Computed values

formula	symmetry	case	theory	remark	result
AsS2Sb2	C2/m	point defect F_S, Wyckoff position 4i (0.4, 0, 0.07)	HSE06	further charges may be stable	(+/0) defect level above the top of the valence band 0.64 eV; (+/0) defect level below the bottom of the conduction band 0.00 eV
stibioclaudetite (AsO3Sb)	-	vanadium substituting for As	r2SCAN+rVV10 with HSE06 band edges	-	(-/2-) defect level above the top of the valence band 3.43 eV; (-/2-) defect level below the bottom of the conduction band 1.07 eV; (2-/4-) defect level above the top of the valence band 3.84 eV; (2-/4-) defect level below the bottom of the conduction band 0.66 eV